{"compound": "3C-SiC", "space_group": "F-43m", "system": "Ge on Si's site, neutral", "method": "DFT-r2SCAN", "interatomic separation r(Ge-C) for the 4 C atoms closest to Ge [Å]": 1.96, "k_stretch(Ge–C) for the 4 nearest C atoms [eV/Å²]": 10.6}